DFT results

formula, space group, case, method, remark, static ε_r, experiment
rutile (TiO2), -, "-2.4% uniaxial strain along [001], other dimensions held", PBE+D3(BJ)-ATM, -, 231.0, "unstrained TiO2 (rutile, P42/mnm): static permittivity 100 (ceramic)"
NaMgAs, #129, +0.75% uniaxial strain along [001], PBE, doubtful, 18.7, -
RbInTe2, #140, -, PBEsol, -, 10.9, -
AlBN2, #115, +1.2% shear strain between [100] and [001], PBEsol, -, 10.3, -